First-principles data

Formula; Case; Theory; Remark; Transition-state energy referenced to the vapour-phase reactant [eV]
reaction Ni(iPr-dad)2* → Ni(CH3CH(CH3)NCHCHNC(CH3)CH3)(iPr-dad)* + H* on Ni/Si-terminated NiSi(111) precovered with 0.6 iPr-dad per nm²; 1.54 nm² cell, iPr-dad: 1,4-diisopropyl-1,4-diazabutadiene; RPBE//rev-vdW-DF2; any barrier to entering the layer is left out; 2.09